Calculations on the Mg–Ga complex (Mg_{Al}–Ga_{Al}) in α-aluminium oxide (charge +1, spin 1, about C1 symmetry, nucleus: O with 4 Al at 1.87 to 2.01 Å, 2.5 Å from the atom with the most spin) with PBEsol on HSE06 geometries yield an isotropic ¹⁷O hyperfine coupling a of -4.44 MHz, an axial ¹⁷O hyperfine coupling b (A∥ = a + 2b) of -11.2 MHz, a quadrupole coupling eQVzz/h of ¹⁷O of -1.02 MHz and a net spin on the atom (in its Voronoi cell) of 0.139 electrons.
Calculations on the La–B complex (La_{Hf}–B_{Si}) in hafnon (hafnium orthosilicate) (lowest formation energy configuration for each q) with HSE06 (remark: the pair may not be bound; not checked against measurements) yield a transition level above valence band (-1/-2) of 1.84 eV, a pressure coefficient of the transition level's height above the valence band (-1/-2) of 6 meV/GPa and a pressure coefficient of the transition level's depth below the conduction band (-1/-2) of 18 meV/GPa.
With r2SCAN ΔSCF on r2SCAN+rVV10 geometries, we obtain for a C atom (bonded to 2 H and 2 C) of intact adsorbed Si(nPr)(OMe)3 on clean Ru(0001) (coverage 0.63 × 10¹⁴ cm⁻²) (remark: not checked against measurements) a core-level C 1s binding-energy shift (relative to C bonded to 2 H and 2 C in gaseous Si(nPr)(OMe)3, after adding the adsorbate-free surface's work function) of -0.62 eV, an initial-state part of the C 1s shift (relative to C bonded to 2 H and 2 C in gaseous Si(nPr)(OMe)3, after adding the adsorbate-free surface's work function) of 1.34 eV and a final-state (screening) part of the C 1s shift (relative to C bonded to 2 H and 2 C in gaseous Si(nPr)(OMe)3, after adding the adsorbate-free surface's work function) of -1.96 eV.
Calculations on a molecule of O2 occupying an interstice in an amorphous oxide of In and Ga in the atomic ratio 3:1 (EF at the CBM, relative to O2 gas) with HSE06 (remark: a learned potential made the glass; not checked against measurements, and a related check on crystals missed; without dispersion) yield a standard deviation over sites beside voids of the formation energy (charge 0) of 0.24 eV, a standard deviation over sites beside voids of the formation energy (charge -1) of 0.31 eV and a standard deviation over sites beside voids of the formation energy (charge -2) of 0.24 eV.
With HSE06, we obtain for the O–N complex (O_{C}–N_{C}) in 4H-silicon carbide (h-site C next to h-site C, N↑ − N↓ equivalent to 0 μB with defect charge +3 and 1 μB with defect charge +2) (remark: the pair isn't bound at some charges) a mass-weighted displacement ΔQ between the charge states (+3/+2) of 2.99 amu^½ Å and a largest displacement of an atom between the charge states (+3/+2) of 0.59 Å.
With r2SCAN, we obtain for nitrogen substituting for oxygen near the interface of amorphous HfO2 on amorphous In2O3 (at a depth of 2.3 Å in amorphous In2O3 from interface 1) (remark: one site in one model; a metastable level in HSE06; the glass itself may hold the carrier; includes a wider rearrangement of the stack; the same calculation in HSE06 missed its lab check) a transition level above valence band of amorphous In2O3 (+3/+2) of 0.67 eV.
Calculations on a F interstitial defect (F_{i}) in cubic hafnium monocarbide (space group Fm-3m) (most stable configuration, F on the site of a displaced C atom, 6 Hf and 1 C neighboring F, host C left off lattice positions) with r2SCAN yield a vibrational energy ħω of F in the fixed host (lowest of three modes) of 33 meV, a vibrational energy ħω of F in the fixed host (middle of three modes) of 33 meV and a vibrational energy ħω of F in the fixed host (highest of three modes) of 42 meV.
With r2SCAN ΔSCF on r2SCAN+rVV10 geometries, we obtain for a C atom (in C2H5Zn; bonded to 3 H and C) of the adsorbed product of the step ZnEt2 → ZnEt* + Et* on bare AlN(10-10) (coverage 1.08 per nm²) (remark: its lab check passed, but had no case like this; the product may have lower forms) a core-level C 1s binding energy (from the vacuum level of the adsorbate-free surface, calibrated to one measured line) of 290.11 eV.
Calculations on the band of the O-H stretch of hydrogen-bonded OH bonded to Si (the 2nd highest in wavenumber of 3 such; one mode per cell) at the reacting site after the step O-H* + SiMe3(OEt) → O-SiMe2(OEt)* + CH4 on amorphous SiO2 surface model (OH coverage = 4.1 nm⁻²) (simulation cell of 1.5 nm²) with r2SCAN+rVV10 (remark: not checked against measurements; one small patch, and a learned potential made the glass; the product may have lower forms) yield an infrared intensity (per cell, field normal to the surface) of 0.5 km/mol.
Calculations on a substrate-free HfO2 film with a thickness of 8 cation layers, cut parallel to the (101) plane of the polar Pca21 crystal (polar axis ∥ c, surface O-to-F exchange (2 F per O) at a coverage of 2 exchanged O per 36 Å² on each face) with r2SCAN on r2SCAN+rVV10 geometries (remark: not checked against measurements; includes the effect of the field from its faces' net charge; the bare film is only metastable; it may have no barrier to the lower form; only metastable) yield an energy change from the bare film (per O replaced by 2 F, taking up HF and giving off H2O, negative if favorable) of -2.707 eV.
With r2SCAN-D4/SMD//B3LYP-D4, we obtain for the aqueous cleavage of the Si-N bond of Si(SiH3)(NH2)2-NHSiH3 (a cluster model of silicon-rich nitride) by HF with H3O⁺ (3 extra explicit H2O, [preassociated etchant] = 1 M, associative alternative to the lowest-energy path found) (remark: this method missed its lab check; rough, as a constrained structure stands in for a saddle; ωB97M-V's Si-N barriers are far below those from measured etch rates) a Gibbs energy barrier at 25 °C (largest rise from the reactants or any minimum reached first) of 47.5 kJ/mol.
Calculations on the C-H pair (interstitial C and interstitial H) in Mo (space group Im-3m) (108-site supercell, 2.05 Å apart, sharing 3 host neighbours, C beside 6 Mo, H beside 4 Mo) with RPBE on rescaled r2SCAN geometries (remark: not checked against measurements; the interaction reaches far, so further shells and periodic images may matter) yield a binding energy (positive if they attract) of -0.301 eV.
Calculations on a Zn atom (bonded to 5 O at 1.96 to 2.21 Å) in amorphous GaZnO_x (Ga/Zn = 1/1) (melt-quench model no. 8, without defects) with LAK on r2SCAN geometries (remark: such values missed their lab check; a learned potential made the glass) yield a quadrupole coupling C_Q of ⁶⁷Zn of -24.3 MHz.
Calculations on an O atom (bonded to 4 Zn at 1.97 to 2.04 Å) in amorphous In-Zn oxide (In:Zn = 1:5) (defect-free, quenched sample 6) with LAK on r2SCAN geometries (remark: such values missed their lab check; a learned potential made the glass) yield a quadrupole coupling C_Q of ¹⁷O of 2.64 MHz.
Calculations on substitutional H on the O site in the TiN(001)/m-HfO2(010)/TiN(001) MIM stack, O-rich by 7.5 per nm² (interface 1, m-HfO2 side, 10.0 Å from the electrode's surface plane, site bonded to 3 Hf, 9.4×10¹³ /cm²) with HSE06 (remark: one site in one model) yield a charge state at the electrode's Fermi level of 1 e, a number of Bader electrons that the electrode gains from the defect of 0.38, a length of the H atom's shortest bond, to Hf of 2.120 Å and a Bader charge of the H atom of -0.64 e.
With HISS + transition-state theory with a kT/h prefactor, we obtain for a near-interface Ge dangling bond with three O back-bonds at GeO2/Ge(001) (3.7 Å into the amorphous GeO2 from interface 2, total charge 0, reaction: Ge-H + NH3 → Ge-NH2 + H2) (remark: one path at one site in one model; the bonds that change differ from those named; not checked against measurements) a log10 of the zero-point-corrected forward rate per second (at 125 °C) of -2.8 and a log10 of the zero-point-corrected forward rate per second (at 400 °C) of 3.8.